Compound; Case; Functional; Remark; Result
clean (110) surface of molybdenum; "reaction GaMe3 → C3H8Ga* + H* (by C-H scission; GaMe3 = trimethylgallium), 1.12 nm² slab cell, gas phase at 10 Pa"; transition-state theory on r²SCAN+rVV10; "this method missed its lab check on sticking probabilities; a lower, reacted state exists; assumes that the H is carried off; with estimated vibrations"; "log10(r_net / s⁻¹) per site at 150 °C, competing reactions neglected 4.4; log10(r_net / s⁻¹) per site at 250 °C, competing reactions neglected 4.3; log10(r_net / s⁻¹) per site at 350 °C, competing reactions neglected 4.3; log10(r_net / s⁻¹) per site at 450 °C, competing reactions neglected 4.3"
a-Al2O3 with a surface OH coverage of 7.2 per nm²; "reaction [C2H2N3]* + Mo(CO)6 → [C2H2N3]Mo(CO)5* + CO at a full inhibitor layer of 1,2,4-triazole (bound by triazole + OH* → C2H2N3* + H2O; 2.7 per nm²), 1.11 nm² slab cell, gas phase at 10 Pa"; transition-state theory on rev-vdW-DF2//r²SCAN+rVV10; "not checked against measurements; an unconfirmed saddle; one patch of a glass that a learned potential made; the slab has a lower form; with estimated vibrations"; "log10(r_net / s⁻¹) per site at 150 °C, competing reactions neglected -12.3; log10(r_net / s⁻¹) per site at 250 °C, competing reactions neglected -9.9; log10(r_net / s⁻¹) per site at 350 °C, competing reactions neglected -8.3"
amorphous HfO2 with 6.7 OH per nm²; "reaction C6H12BO3* + H* → C6H13BO3 at a full inhibitor layer of pinacolborane (bound by HBpin + H* → BC6H12O2* + H2; 3.3 per nm²), 1.19 nm² cell"; transition-state theory on r²SCAN+rVV10; "this method missed its lab check on layers' densities and losses; one patch of a glass that a learned potential made; the loss may only thin the layer"; "log10(r_net / s⁻¹) per site at 150 °C, competing reactions neglected -7.2; log10(r_net / s⁻¹) per site at 250 °C, competing reactions neglected -2.3; log10(r_net / s⁻¹) per site at 350 °C, competing reactions neglected 0.9; log10(r_net / s⁻¹) per site at 450 °C, competing reactions neglected 3.3"
bare Ru(0001); "reaction HfCpCl3 → C5H4Cl3Hf* + H* (by C-H scission; HfCpCl3 = trichloro(cyclopentadienyl)hafnium) at a full inhibitor layer of butanethiol (bound by BuSH → C4H9S* + ½ H2; 5.7 per nm²), 1.57 nm² cell, gas at 10 Pa"; transition-state theory on r²SCAN+rVV10; "not checked against measurements; from a constrained structure, not a true saddle; the final products' energy is unknown; the inhibitors move aside, over an unknown barrier; with estimated vibrations"; "log10(r_net / s⁻¹) per site at 150 °C, competing reactions neglected -58.8; log10(r_net / s⁻¹) per site at 250 °C, competing reactions neglected -47.9; log10(r_net / s⁻¹) per site at 350 °C, competing reactions neglected -40.5"
a-Si3N4 with 4.3 NH2/nm² and 4.3 NH/nm²; "reaction N-H* + Ru(EtCp)(dmpd) → N-Ru(dmpd)* + EtCpH (Ru(EtCp)(dmpd) = (2,4-dimethylpentadienyl)(ethylcyclopentadienyl)ruthenium) at a full inhibitor layer of acetic acid (bound by AcOH + NH2* → C2H3O2* + NH3; 4.3 per nm²), 1.16 nm² slab cell, gas phase at 10 Pa"; transition-state theory on r²SCAN+rVV10; "not checked against measurements; a spectator ligand has slipped on or left its metal; its edge-sharing tetrahedra may be unusually reactive; one patch of a glass that a learned potential made; the slab has a lower form; with estimated vibrations"; "log10(r_net / s⁻¹) per site at 150 °C, competing reactions neglected -31.8; log10(r_net / s⁻¹) per site at 250 °C, competing reactions neglected -26.2; log10(r_net / s⁻¹) per site at 350 °C, competing reactions neglected -22.4"
dried amorphous SiO2, with strained, exposed Si and 1.4 free OH per nm²; "reaction MoCl5 → MoCl4* + Cl* at a full inhibitor layer of (dimethylamino)trimethylsilane (bound by SiMe3(NMe2) → SiC3H9* + C2H6N*; 0.7 per nm²), 1.45 nm² cell, gas at 10 Pa"; transition-state theory on optB88-vdW//r²SCAN+rVV10; "not checked against measurements; one patch of a glass that a learned potential made; the product can fall back, so it assumes a further step that takes 1 s; the slab has a lower form; with estimated vibrations"; "log10(r_net / s⁻¹) per site at 250 °C, competing reactions neglected -2.5; log10(r_net / s⁻¹) per site at 400 °C, competing reactions neglected -4.8; log10(r_net / s⁻¹) per site at 550 °C, competing reactions neglected -6.3"
clean (110) surface of tungsten; "reaction [C6H5N]H* + Hf(OiPr)4 → [C6H5N]Hf(OiPr)3* + iPrOH (Hf(OiPr)4 = tetraisopropoxohafnium) at a full inhibitor layer of aniline (bound by aniline → C6H6N* + ½ H2; 2.0 per nm²), 1.48 nm² slab cell, gas phase at 10 Pa"; transition-state theory on rev-vdW-DF2//r²SCAN+rVV10; "not checked against measurements; with estimated vibrations"; "log10(r_net / s⁻¹) per site at 150 °C, competing reactions neglected 4.1; log10(r_net / s⁻¹) per site at 250 °C, competing reactions neglected 3.6; log10(r_net / s⁻¹) per site at 350 °C, competing reactions neglected 2.2"
bare C54 TiSi2(001) surface; "reaction Hf(NMe2)4 → C8H23HfN4* + H* (by C-H scission; Hf(NMe2)4 = tetrakis(dimethylamido)hafnium) at a full inhibitor layer of acetic acid (bound by AcOH → C2H3O2* + H*; 3.2 per nm²), less one molecule per cell,, 1.57 nm² slab cell, gas phase at 10 Pa"; transition-state theory on optB88-vdW//r²SCAN+rVV10; "not checked against measurements; assumes that the H is carried off; the slab has a lower form; with estimated vibrations"; "log10(r_net / s⁻¹) per site at 150 °C, competing reactions neglected -1.1; log10(r_net / s⁻¹) per site at 250 °C, competing reactions neglected -1.7; log10(r_net / s⁻¹) per site at 350 °C, competing reactions neglected -2.5"